Co2AsO3(AsO4) (P1) / r²SCAN+U / formation energy -1.12 eV/atom
Nb₂Ir₂GaSb (No. 122) / r2SCAN / formation energy -0.68 eV/atom
BaV₂F₇ (No. 15) / r2SCAN / formation energy -3.54 eV/atom
NiSbO₄ (No. 109) / r²SCAN+U / formation energy -1.35 eV/atom
Na₂Au₂Sn (No. 43) / r2SCAN / formation energy -0.36 eV/atom
Sr₂NbMoO₆ (No. 124) / r2SCAN / formation energy -2.91 eV/atom
CsCoF₄ (No. 123) / r2SCAN / formation energy -2.55 eV/atom
Cs₄PtCO₃ (No. 8) / r²SCAN+rVV10 / formation energy -1.30 eV/atom
BaAu₂SiS₄ (No. 20) / HSEsol / formation energy -0.97 eV/atom
TlYSn₂S₄ (No. 166) / r2SCAN / formation energy -1.04 eV/atom
Tl₂SnS₃ (No. 11) / r²SCAN+rVV10 / formation energy -0.51 eV/atom
Li3BaMg (C2) / r2SCAN / formation energy -0.01 eV/atom
Ta₄Mo₇B₈ (No. 71) / PBE / formation energy -0.56 eV/atom
LaZnPO (P4/nmm) / r2SCAN / formation energy -2.09 eV/atom
Na₂MnO₂ (No. 71) / r²SCANh / formation energy -1.69 eV/atom
Ag₂AsS₂ (No. 12) / r²SCAN+rVV10 / formation energy -0.09 eV/atom